Calculated properties

Formula; Symmetry; Theory; Mixing enthalpy with respect to R3m CdAlBiTe and R3m CdGaBiTe [meV/atom]
Al2Bi3Cd3GaTe3; Cm, No. 8; DFT-LDA; 1.298